LaRh2Zn3 intermetallic [No. 191]
functional: r²SCAN
phonon-limited basal-plane resistivity at 300 K: 27.63 uOhm cm
phonon-induced electrical resistivity in the c direction at 300 K: 14.50 uOhm cm
electron-phonon coupling constant λ: 0.370
average distance an electron travels between collisions at 300 K: 6.595 nm

BaPt2Zn2 intermetallic [No. 139]
functional: r²SCAN
phonon-limited basal-plane resistivity at 300 K: 16.24 uOhm cm
phonon-induced electrical resistivity in the c direction at 300 K: 19.48 uOhm cm
electron-phonon coupling constant λ: 0.258
average distance an electron travels between collisions at 300 K: 11.64 nm

Ni2InSn intermetallic [No. 123]
functional: GGA-PBEsol
phonon-limited basal-plane resistivity at 300 K: 19.63 uOhm cm
phonon-induced electrical resistivity in the c direction at 300 K: 18.70 uOhm cm
electron-phonon coupling constant λ: 0.583
average distance an electron travels between collisions at 300 K: 8.029 nm

NiCuIn4 intermetallic [No. 123], at the lattice parameters of NiAgIn4
functional: r²SCAN
phonon-limited basal-plane resistivity at 300 K: 7.064 uOhm cm
phonon-induced electrical resistivity in the c direction at 300 K: 8.493 uOhm cm
electron-phonon coupling constant λ: 0.350
average distance an electron travels between collisions at 300 K: 14.51 nm

HfZrCSe [P-6m2], on the lattice of HfZrCS
functional: r²SCAN
phonon-limited basal-plane resistivity at 300 K: 11.71 uOhm cm
phonon-induced electrical resistivity in the c direction at 300 K: 23.79 uOhm cm
electron-phonon coupling constant λ: 0.124
average distance an electron travels between collisions at 300 K: 26.00 nm

PtAu [P4/mmm], 3 + 3 superlattice
functional: GGA-PBEsol
phonon-limited basal-plane resistivity at 300 K: 14.42 uOhm cm
phonon-induced electrical resistivity in the c direction at 300 K: 20.95 uOhm cm
electron-phonon coupling constant λ: 0.555
average distance an electron travels between collisions at 300 K: 7.381 nm
measured: Au0.5Pt0.5 (alloy): resistivity = 43.5 μΩ cm (quenched single-phase solid solution, approximate maximum near 50% Au)

scandium germanide (Sc2Ge) [No. 129], at the lattice parameters of Ti2Ge
functional: GGA-PBEsol
phonon-limited basal-plane resistivity at 300 K: 37.91 uOhm cm
phonon-induced electrical resistivity in the c direction at 300 K: 59.55 uOhm cm
electron-phonon coupling constant λ: 0.371
average distance an electron travels between collisions at 300 K: 5.085 nm

TaV2Mo5 intermetallic [No. 139]
functional: r²SCAN
phonon-limited basal-plane resistivity at 300 K: 5.155 uOhm cm
phonon-induced electrical resistivity in the c direction at 300 K: 5.244 uOhm cm
electron-phonon coupling constant λ: 0.260
average distance an electron travels between collisions at 300 K: 15.70 nm